Computed values

Sr2(CO3)(SeO3) [Pm]
functional: r²SCAN
density: 4.23 g/cm³
energy above competing phases: 19 meV/atom
cohesive energy: 5.32 eV/atom

monoclinic KPH₂Se₂ [C2/c]
functional: r²SCAN+rVV10
highest vibration at Γ, without the longitudinal shift: 2350 cm⁻¹
strongest Raman line between 120 and 400 cm⁻¹: 382 cm⁻¹
scattering efficiency of the strongest Raman line between 120 and 400 cm⁻¹: 408.6 10⁻⁹ per cm and steradian
scattering efficiency of all the Raman lines between 120 and 400 cm⁻¹, longitudinal ones aside: 1114.5 10⁻⁹ per cm and steradian
share of the strongest Raman line between 120 and 400 cm⁻¹ in the spectrum's area: 18 %

tetragonal Nb₄WRe₂Ru [I4/mmm]
functional: r²SCAN
density: 13.14 g/cm³
energy above competing phases: -2 meV/atom
cohesive energy: 7.17 eV/atom
states at Fermi level: 0.30 per eV per atom

TiNb2 [P-3m1]
functional: linear response in PBEsol
electron-phonon coupling λ: 1.23

hexagonal AcCl₃ [P6₃/m], gap: HSE06, wavelength: 589, thickness: 500
functional: r²SCAN
computed Kane energy of the transition across the least direct gap: 0.00 eV

tetragonal AgTiI₅ [I-4]
functional: an independent-particle absorption spectrum (r²SCAN+rVV10, shifted to HSE06's gap)
remark: by direct transitions alone, 0.32 eV above the indirect gap
photon energy at which absorption reaches 1 per μm: 1.96 eV

AlSe [P63/mmc]
functional: HSE
volume: 27.6 Å³ per atom

Cs2Ca2W3O12 [P213]
functional: r²SCAN
density: 4.66 g/cm³
energy above competing phases: 21 meV/atom
cohesive energy: 6.01 eV/atom